Computed values

In on Ru's site in amorphous Ru80P20, mean over sites / DFT-r2SCAN (remark: this method missed its lab check; a learned potential made the glass; some hops end in hardly any well; only 2 sites gave a value; sites were chosen for an easy hop of the host's atom) / difference in vacancy-mediated diffusion activation energy from Ru self-diffusion, taken as barrier difference less vacancy binding energy: -1.02 eV